compound; system; theory; remark; result
unmodified Cu₂O (111) surface; ordered monolayer of the phosphonic acid C11H25O4P (R-PO(OH)2 → RPO3H* + H*, R = 11-hydroxyundecyl, H* on a surface anion), 3.23 molecules per square nanometre, with 1 in the computational cell; BEEF-vdW on rev-vdW-DF2 geometries; "not checked against measurements; a non-stoichiometric surface may be more stable; includes a rearrangement of the surface"; SAM formation energy per molecule vs the unfunctionalized surface and gas-phase precursor (negative if exothermic) -2.74 eV
bare W(110); ordered monolayer of the thiol C12H10S (R-SH → RS* + ½ H2, R = biphenyl-4-yl), 4.72 molecules per nm², 2 per cell; r2SCAN+rVV10 on rev-vdW-DF2 geometries; not checked against measurements; "SAM formation energy per molecule vs the unfunctionalized surface and gas-phase precursor (negative if exothermic) -3.32 eV; substrate work function before coating 5.01 eV"
unmodified silver (111); ordered monolayer of the thiol C12H26S (R-SH → RS* + ½ H2, R = dodecyl), 3.97 molecules per square nanometre, with 2 in the computational cell; rev-vdW-DF2; "not checked against measurements; without the metal adatoms that real thiolates bind"; "SAM formation energy per molecule vs the unfunctionalized surface and gas-phase precursor (negative if exothermic) -1.62 eV; area-normalised energy of reaction between the uncoated substrate and the vapour (negative when exothermic) -6.5 eV/nm²"
H-passivated Si(111) surface with one H per top-layer Si; ordered monolayer of the alkene C14H25F3 (Si-H* + R-CH=CH2 → Si-CH2CH2R*, R = 12,12,12-trifluorododecyl), 3.91 molecules per square nanometre, with 2 in the computational cell; BEEF-vdW on rev-vdW-DF2 geometries; not checked against measurements; SAM formation energy per molecule vs the unfunctionalized surface and gas-phase precursor (negative if exothermic) -1.95 eV